Calculated properties

With PBE+D3(BJ), we obtain for Sn3S4Se2 (Cm) a lattice constant a of 19.34 Å, a lattice constant b of 3.727 Å, a lattice constant c of 5.887 Å, a density of 5.027 g/cm³, a mean distance to the nearest neighbour of 2.614 Å and a β of the conventional cell of 90.02 °.

With DFT (PBEsol), we obtain for Mg12Zn4Te15I (R3m) a lattice constant a of 17.97 Å and a lattice constant c of 11.08 Å.